Simulation summary

PBEsol (partly with r2SCAN force constants) + T-matrix and Boltzmann transport run on C [Fd-3m], Sc on C's site, charge +1, no free-carrier scattering, 1e20 defects/cm³ (remark: the same calculation in r2SCAN missed its lab check on dopants that give free carriers; rough, as its electronic state depends on the k-points; rough, as it relaxed to another structure than r2SCAN's; that move may be an artifact of one k-point; rough, as its distortion may be an artifact of one k-point) finished: 300 K lattice thermal conductivity with phonon MFPs boundary-limited to 20 nm = 58.0 W/m·K, 300 K lattice thermal conductivity with phonon MFPs boundary-limited to 100 nm = 137 W/m·K, 300 K lattice thermal conductivity with phonon MFPs boundary-limited to 1000 nm = 231 W/m·K
r2SCAN + T-matrix and Boltzmann transport run on 3C-SiC [F-43m], Al on C's site, charge +3, 2 unpaired electrons, Al relaxed off the site, like an interstitial beside a vacancy, no free-carrier scattering, 1e20 defects/cm³ (remark: this method missed its lab check on dopants that give free carriers; leaves out scattering by the defect's spin or reorientation; may not be converged in the phonon mesh) finished: κ_lat at 300 K with the defects modeled as pure mass disorder = 431 W/m·K
HSE06 (partly with r2SCAN force constants) + T-matrix and Boltzmann transport run on β-Si₃N₄ [P6₃/m, no. 176], substitutional H on the N site, 1 × 10²⁰ cm⁻³ uncharged defects, N sublattice (2c, on the C3 axis), H displaced from the ideal site on relaxation, orientation-averaged (remark: the same calculation in r2SCAN missed its lab check; this method makes the pure crystal's conductivity far too high; rough, as an atom is too loosely held to be harmonic) finished: κ_lat at 300 K with the defects modeled as pure mass disorder = 191 W/m·K, phonon thermal conductivity at 300 K with defect-induced force-constant changes but no mass difference = 80.0 W/m·K
r2SCAN + T-matrix and Boltzmann transport run on GaInZnO₄ [R3m, no. 160], substitutional Li on the Zn site, ordered cell, q = -1, no phonon-electron scattering, n_def = 1e20 cm⁻³, isotropic average (remark: this method missed its lab check on dopants that give free carriers; the defect's scattering is probably a little low; the real, disordered material conducts heat much less well) finished: 300 K lattice thermal conductivity with phonon MFPs boundary-limited to 20 nm = 5.19 W/m·K, 300 K lattice thermal conductivity with phonon MFPs boundary-limited to 100 nm = 9.07 W/m·K, 300 K lattice thermal conductivity with phonon MFPs boundary-limited to 1000 nm = 15.5 W/m·K
PBEsol (partly with r2SCAN force constants) + T-matrix and Boltzmann transport run on α-Al₂O₃, substitutional F on the O site, charge state -1, off-site F (interstitial–vacancy-like), free-carrier scattering neglected, defect concentration 1×10²⁰ cm⁻³, directionally averaged (remark: the same calculation in r2SCAN missed its lab check on dopants that give free carriers; the defect's scattering is probably a little low) finished: 300 K lattice thermal conductivity with phonon MFPs boundary-limited to 20 nm = 10.2 W/m·K, 300 K lattice thermal conductivity with phonon MFPs boundary-limited to 100 nm = 14.9 W/m·K, 300 K lattice thermal conductivity with phonon MFPs boundary-limited to 1000 nm = 20.4 W/m·K
r2SCAN + T-matrix and Boltzmann transport run on MgO [Fm3̄m, no. 225], substitutional Mn on the Mg site, neutral charge state, spin moment 5 μB, defect density 1×10²⁰ cm⁻³ (remark: this method missed its lab check; leaves out scattering by the defect's spin or reorientation) finished: κ_lat at 300 K with the defects modeled as pure mass disorder = 47.0 W/m·K, phonon thermal conductivity at 300 K with defect-induced force-constant changes but no mass difference = 51.8 W/m·K
HSE06 (partly with r2SCAN force constants) + T-matrix and Boltzmann transport run on wurtzite AlN, substitutional S on the N site, direction-averaged, q = +1, n_def = 1e20 cm⁻³, carrier-phonon scattering not included (remark: the same calculation in r2SCAN missed its lab check on dopants that give free carriers; the defect's scattering is probably a little low) finished: phonon thermal conductivity at 300 K with defect-induced force-constant changes but no mass difference = 222 W/m·K
r2SCAN + T-matrix and Boltzmann transport run on BN [F-43m], Na on B's site, charge -2, no free-carrier scattering, 1e20 defects/cm³ (remark: this method missed its lab check on dopants that give free carriers) finished: κ_lat at 300 K with the defects modeled as pure mass disorder = 599 W/m·K
PBEsol (partly with r2SCAN force constants) + T-matrix and Boltzmann transport run on zinc-blende GaP [F-43m], Ge on Ga's site, charge +1, no free-carrier scattering, 1e20 defects/cm³ (remark: the same calculation in r2SCAN missed its lab check on dopants that give free carriers; the defect's scattering is probably a little low) finished: phonon thermal conductivity at 300 K with defect-induced force-constant changes but no mass difference = 87.5 W/m·K
HSE06 (partly with r2SCAN force constants) + T-matrix and Boltzmann transport run on B3 AlAs, substitutional Zr on the Al site, defects of charge +1 at 1 × 10²⁰ cm⁻³, no scattering by free electrons or holes (remark: the same calculation in r2SCAN missed its lab check on dopants that give free carriers) finished: κ_lat at 300 K with the defects modeled as pure mass disorder = 50.9 W/m·K
PBEsol (partly with r2SCAN force constants) + T-matrix and Boltzmann transport run on hexagonal GaN, substitutional O on the N site, direction-averaged, q = +1, n_def = 1e20 cm⁻³, carrier-phonon scattering not included (remark: the same calculation in r2SCAN missed its lab check on dopants that give free carriers; the defect's scattering is probably a little low) finished: 300 K lattice thermal conductivity with phonon MFPs boundary-limited to 20 nm = 18.6 W/m·K, 300 K lattice thermal conductivity with phonon MFPs boundary-limited to 100 nm = 48.6 W/m·K, 300 K lattice thermal conductivity with phonon MFPs boundary-limited to 1000 nm = 108 W/m·K
HSE06 (partly with r2SCAN force constants) + T-matrix and Boltzmann transport run on zinc blende GeSi, substitutional Sn on the Ge site, ordered model, charge q = 0, n_def = 1×10²⁰ cm⁻³ (remark: the same calculation in r2SCAN missed its lab check; the real, disordered material conducts heat much less well) finished: κ_lat at 300 K with the defects modeled as pure mass disorder = 85.6 W/m·K, phonon thermal conductivity at 300 K with defect-induced force-constant changes but no mass difference = 117 W/m·K
PBEsol (partly with r2SCAN force constants) + T-matrix and Boltzmann transport run on bixbyite In₂O₃ [Ia3̄, no. 206], substitutional Mg on the In site, In(C2) site, q = +1, without phonon-carrier scattering, n_def = 1e20 cm⁻³ (remark: the same calculation in r2SCAN missed its lab check on dopants that give free carriers; the defect's scattering is probably a little low) finished: phonon thermal conductivity at 300 K with defect-induced force-constant changes but no mass difference = 11.1 W/m·K
PBEsol (partly with r2SCAN force constants) + T-matrix and Boltzmann transport run on zinc blende InP [F4̄3m, no. 216], substitutional Se on the P site, q = +1, no scattering by free electrons or holes (remark: the same calculation in r2SCAN missed its lab check on dopants that give free carriers; the defect's scattering is probably a little low) finished: lattice heat conductivity for 1 × 10¹⁷ defects per cubic centimetre at 300 K = 51.0 W/m·K, 300 K lattice thermal conductivity at a defect density of 1E18 cm-3 = 50.2 W/m·K, kL (300 K, defect conc. 1e19 cm⁻³) = 44.6 W/m·K, lattice thermal conductivity (LTC) with 1 × 10^20 defects/cm^3 at T = 300 K = 28.9 W/m·K, κ_lat(300 K) at a defect concentration of 1×10²¹ cm⁻³ = 14.1 W/m·K
HSE06 (partly with r2SCAN force constants) + T-matrix and Boltzmann transport run on cubic BAs, substitutional O on the As site, charge state -1, 2 unpaired electrons, off-center O, free-carrier scattering neglected, defect concentration 1 × 10²⁰ cm⁻³ (remark: the same calculation in r2SCAN missed its lab check on dopants that give free carriers; leaves out scattering by the defect's spin or reorientation; from a small supercell, whose images affect the defect strongly) finished: κ_lat at 300 K with the defects modeled as pure mass disorder = 247 W/m·K, phonon thermal conductivity at 300 K with defect-induced force-constant changes but no mass difference = 114 W/m·K
r2SCAN + T-matrix and Boltzmann transport run on β-Ga₂O₃, substitutional Al on the Ga site, tetrahedral Ga site, neutral charge state, directionally averaged (remark: this method missed its lab check) finished: lattice heat conductivity for 1 × 10¹⁷ defects per cubic centimetre at 300 K = 18.7 W/m·K, 300 K lattice thermal conductivity at a defect density of 1E18 cm-3 = 18.7 W/m·K, kL (300 K, defect conc. 1e19 cm⁻³) = 18.6 W/m·K, lattice thermal conductivity (LTC) with 1 × 10^20 defects/cm^3 at T = 300 K = 17.9 W/m·K, κ_lat(300 K) at a defect concentration of 1×10²¹ cm⁻³ = 14.2 W/m·K